compound, system, theory, remark, activation energy from the adsorbed reactant [eV]
"loss of one H atom from adsorbed (CH₃)₃CNH₂ to the Rh(111) surface, leaving CH₃C(CH₂)(CH₃)NH₂* and H*, at a CH₂CHCH₂ precoverage of 3.0 per nm²", slab cell with a surface area of 1.01 nm², rev-vdW-DF2, "this method missed its lab check on clean surfaces' barriers; the layer rearranges into a higher form than its reference, and a lower one may exist", 0.84